Calculated properties

monoclinic GeSiCSn (space group Pm), neutral vacant Ge site (next to 1 Si and 3 Sn), 32-atom supercell, referenced to the pure elements by DFT (PBEsol) → formation energy -0.18 eV
trigonal NbW2S3Se3 (space group P3m1), neutral vacant W site (site 2 of 2), 36-atom supercell, referenced to the pure elements by rVV10 → formation energy 4.37 eV
tetragonal YRu2Ga2C (space group P4/mmm), neutral vacant C site, 24-atom supercell, referenced to the pure elements by SevenNet-0 (machine-learned potential) → formation energy 0.49 eV
Y5Bi4Se (space group I4/m), neutral Y vacancy (next to 4 Bi and 2 Se), 30-atom cell, from the pure elements by r2SCAN meta-GGA → formation energy 2.38 eV